{"compound": "a-MoO3 vs. a-SiO2 substrate pair (the former modeling Mo native oxide with 4.1 OH/nm², the latter with 4.1 OH/nm²)", "system": "initial uptake of bis(cyclopentadienyl)dihydridomolybdenum with no inhibitor, p_precursor = 10 Pa", "method": "transition-state theory on rev-vdW-DF2//r2SCAN+rVV10 (no better than guessing on published processes)", "remark": "this method missed its lab check on sticking probabilities; first steps on ideal surfaces, not a film's selectivity; one patch of a glass that a learned potential made; the limits are for a further step that takes 1 s or no time; the slab has a lower form; this approach missed its lab check on selectivity; uptake on SiO2 may be too high; uptake on oxidised Mo is rough", "lower limit of log10 of the uptake rate on oxidised Mo over that on SiO2 (150 °C)": -6.1, "lower limit of log10 of the uptake rate on oxidised Mo over that on SiO2 (250 °C)": -7.7, "lower limit of log10 of the uptake rate on oxidised Mo over that on SiO2 (350 °C)": -6.7, "upper limit of log10 of the uptake rate on oxidised Mo over that on SiO2 (350 °C)": 5.9}